Simulation summary

A Mo dopant on a Nb site (MoNb) (site 1 of 4) in N3Nb2Ta in Cm, no. 8 (1 in 12) was studied in r2SCAN meta-GGA, where its substitution energy equals 1.93 eV.

Si substituting for Al (site 1 of 3) in InAl3O6 in R3 (1 in 12) was studied in DFT (PBE), where its substitution energy equals 3.14 eV.